| formula | symmetry | system | functional | remark | result |
|---|---|---|---|---|---|
| Ga2Al2P3Sb | P3m1 | Ge substituting for Al (next to 3 P and 1 Sb), 12.5% Ge | DFT (LDA) | doubtful: the moment doesn't fit the electron count, so bands are partly filled on this k-mesh | computed gap between filled and empty levels 0.000 eV |
| scheelite-type barium molybdate | - | Ru_Mo center, on 1 of 8 sublattice sites | HLE17 | - | computed gap between filled and empty levels 1.336 eV |
| trigonal Sn3Ge2Si7 | P3m1 | Ga_Sn center (site 3 of 3), on 1 of 9 sublattice sites | SCAN+rVV10 | - | computed gap between filled and empty levels 0.000 eV |
| orthorhombic PdTl2ClBr3 | Amm2 | neutral V_Br center (site 2 of 2), 28 atoms per supercell | DFT-HSE06 | - | computed gap between filled and empty levels 1.637 eV; net spin moment of the cell 1 μB; largest spin moment on one atom 0.670 μB |
| low-pressure magnesium boron nitride | - | Se_B center, doped with 12.5% selenium | B3LYP | - | computed gap between filled and empty levels 1.819 eV; net spin moment of the cell 1 μB; largest spin moment on one atom 0.189 μB |
| K2Cd3SnP4 | P1 | neutral Cd-on-K antisite (6-fold site), 30-atom cell | DFT-HSE06 | - | computed gap between filled and empty levels 0.000 eV |
| SnGe5 | P3m1 | - | r2SCAN+rVV10 | - | computed gap between filled and empty levels 0.000 eV |
| rhombohedral Sn2Zn3CdO8 | R-3m | neutral Cd_Sn center, 28 atoms per supercell | DD-PBE0 | - | computed gap between filled and empty levels 1.089 eV; net spin moment of the cell 2 μB; largest spin moment on one atom 0.426 μB |
| tetragonal tantalum phosphide (TaP) | I4_1md | neutral Al_i center, 36 atoms per supercell | DFT-r2SCAN | - | computed gap between filled and empty levels 0.000 eV |
| trigonal Ge3Bi10Se2Te21 | P3 | far configuration | r2SCAN+rVV10 | - | computed gap between filled and empty levels 0.021 eV |
| orthorhombic GaAuZr | Pnma | - | DFT-HSE06 | - | computed gap between filled and empty levels 0.000 eV |
| TiMnRhSn | F-43m | neutral Rh-on-Mn antisite, 32-atom cell | DFT-r2SCAN | doubtful: the moment doesn't fit the electron count, so bands are partly filled on this k-mesh | computed gap between filled and empty levels 0.000 eV |
| rhombohedral AlGa7P8 | R3m | Zn_Ga center (site 1 of 7), on 1 of 21 sublattice sites | DFT-HSE06 | - | computed gap between filled and empty levels 0.000 eV |
| SnGe2Si9 | Cm | Pb substituting for Sn, 1 in 4 | GFN1-xTB (tight binding) | - | computed gap between filled and empty levels 0.108 eV |
| orthorhombic Sn5Ba3 | Cmcm | - | DFT-HSE06 | - | computed gap between filled and empty levels 0.000 eV |
| orthorhombic SnCuAsS4 | Imma | - | DFT (LDA) | - | computed gap between filled and empty levels 0.088 eV |
| rhombohedral Cu13TiSc12O26 | R-3 | - | DFT-HSE06 | - | computed gap between filled and empty levels 2.329 eV; largest spin moment on one atom 0.775 μB |
| trigonal KGeO6I | P312 | neutral O_i center, 27 atoms per supercell | vdW-DF-cx | - | computed gap between filled and empty levels 1.663 eV |
| NaCl-type tin selenide | - | Nb_Sn center, doped with 25% niobium | DFT-HSE06 | doubtful: the moment doesn't fit the electron count, so bands are partly filled on this k-mesh | computed gap between filled and empty levels 0.000 eV; net spin moment of the cell 1.25 μB; largest spin moment on one atom 0.919 μB |
| SrAs | Immm | neutral As interstitial, 32-atom cell | vdW-DF-C09 | - | computed gap between filled and empty levels 0.000 eV |
| cubic AlCoMn2 | F-43m | Ag_Mn center (next to 4 Al and 4 Mn), doped with 25% silver | DFT-HSE06 | doubtful: the moment doesn't fit the electron count, so bands are partly filled on this k-mesh | computed gap between filled and empty levels 0.000 eV; net spin moment of the cell 14.87 μB; largest spin moment on one atom 4.004 μB |
| rhombohedral Ga7P2As4Sb | R3m | - | mBEEF | - | computed gap between filled and empty levels 0.084 eV |
| triclinic copper tungstate | P-1 | Mn_Cu center, on 1 of 4 sublattice sites | DFT-HSE06 | not the ground state | computed gap between filled and empty levels 0.118 eV; net spin moment of the cell 7.999 μB; largest spin moment on one atom 4.433 μB |
| hexagonal WSTe | P-6m2 | Cl_Te center, on 1 of 8 sublattice sites | r2SCAN+D3(BJ)-ATM | - | computed gap between filled and empty levels 0.000 eV |